First-principles data

trigonal ZrTe₂ (No. 164) by PBE+D3(BJ) → a 3.875 Å, lattice constant c 6.534 Å; vs measured: a = 3.94 Å (CdI2 type)
Si-XII by DFT-PBE → a 9.461 Å, lattice constant c 5.664 Å
tetragonal CsRbOs₄O₁₂ (No. 119) by DFT-PBEsol → a 7.157 Å, lattice constant c 10.12 Å
Nb2Sn2S5ClSe2 (P3m1), middle pair by PBE+D3(BJ) → a 7.150 Å, lattice constant c 11.78 Å, shortest Cl–Cl distance 5.100 Å
hexagonal K₃Cl₂Br (No. 187) by DFT-PBE → a 4.442 Å, lattice constant c 11.91 Å
GaSb, (110)-oriented film, roughly 9 angstroms thick by DFT-PBE → a 4.394 Å, lattice constant b 6.214 Å, mean nearest-neighbor separation 2.678 Å, thickness t measured between outermost atomic centres 7.172 Å
trigonal Sn₃N₄ (No. 159), C substitutional on N (site 4 of 4), 1 of 16 replaced by DFT-PBEsol → a 9.138 Å, lattice constant c 6.577 Å, mean dopant–neighbour distance over the 3 closest atoms 2.104 Å, relative change in volume per atom 0.514 %
trigonal Bi₆TeSe₅ (No. 156), P substitutional on Se (site 4 of 5), 1 of 15 replaced by PBE+D3(BJ) → a 4.207 Å, lattice constant c 23.02 Å, mean dopant–neighbour distance over the 3 closest atoms 2.740 Å, relative change in volume per atom -1.249 %
tetragonal Pt₃Al (No. 140), Cd substitutional on Al, 1 of 8 replaced by DFT-PBE → a 5.545 Å, lattice constant c 7.938 Å, mean dopant–neighbour distance over the 12 closest atoms 2.853 Å, relative change in volume per atom 1.204 %
hexagonal HfS₂ (No. 194) by PBE+D3(BJ) → a 3.502 Å, lattice constant c 12.07 Å, calculated density 6.286 g/cm3, mean nearest-neighbor separation 2.555 Å, average interlayer spacing 6.034 Å; vs measured: HfS2 (hexagonal, P-3m1): density 6.03 g/cm³ (theoretical density)
trigonal In₂Ga₃AlAs₆ (No. 156) by DFT-PBEsol → a 4.113 Å, lattice constant c 20.19 Å
rhombohedral Pb₄SnS₅ (No. 166) by DFT-PBE → a 4.226 Å, lattice constant c 51.76 Å